Computed values

| Formula | Symmetry | System | Functional | Remark | Result |
|---|---|---|---|---|---|
| hexafluoroacetylacetone (enol) adsorbed on amorphous SiO2 with 4.1 OH per nm² | - | adsorbed as the whole molecule, 0.69 per square nanometre | rev-vdW-DF2//r²SCAN+rVV10 | the same calculation in r2SCAN+rVV10 missed its lab check; one small patch, and a learned potential made the glass; the surface is metastable, as it has a lower form | binding energy to the surface (negative if bound) -0.80 eV |
| ZnS (zinc sulfide) | F-43m | intrinsic stacking fault on (111), in-plane biaxial strain of −2% (negative = compressive), periodic array with 44 Å spacing | HSE06 on r²SCAN geometries | not checked against measurements | theoretical band gap of the unfaulted crystal 3.410 eV |
| cubic In2O3 | - | S_O center, total magnetic moment 1 μB for q = +1 and 0 μB for q = 0 | DD-r²SCAN | one charge is never the lowest (negative U) | (+/0) donor level above the valence band 1.44 eV; (+/0) donor level below the conduction band 2.08 eV |
| an isolated pair of neutral N and In atoms | - | lowest electronic state found, relative to the separate atoms | scalar-relativistic Hartree-Fock | not checked against measurements | interaction energy at a separation of 1.6 Å 4.012 eV; interaction energy at a separation of 1.8 Å 1.239 eV; interaction energy at a separation of 2 Å 0.020 eV |
| the gas-phase dissociation HfCl3(NSi2H6) → HfCl3 + NSi2H6 | - | - | B2GP-PLYP-D3(BJ)//ωB97X-D3(BJ) | not checked against measurements | bond strength (BDE, 0 K) 5.24 eV |
| Al(C2H5)2I adsorbed on Al/Sc-terminated Al3Sc(111) | - | - | optB88-vdW//rev-vdW-DF2 | the same calculation in rev-vdW-DF2 missed its lab check; an adsorbate has partly split; some starts fell apart, so it may be short-lived | ΔE_ads (negative for stable adsorption) -2.03 eV; energy of formation from Al(s), CH4(g), HI(g) and H2(g) -0.41 eV |
| 4H-CSi | - | Er_Si center, polytype 4H, cubic (k) Si site, charge state -1, direction-averaged, carrier scattering of phonons omitted | r²SCAN + T-matrix and Boltzmann transport | this method missed its lab check on dopants that give free carriers; the defect's scattering is probably a little low | defect concentration for a 10% reduction in lattice thermal conductivity at 300 K 1.6e+18 per cm³; defect concentration for a 50% reduction in lattice thermal conductivity at 300 K 3.2e+19 per cm³ |
| H2O2 on a (2×2)-O overlayer at fcc hollows on Ir(111), θ_O = 1/4 ML | - | coverage 0.98 per nm², reacted: split into 2 × OH (on Ir), 1 O-O bond opened | RPBE | not checked against measurements; other products may be lower | adsorption energy of the reacted state relative to the gas-phase molecule (negative if exothermic) -2.27 eV |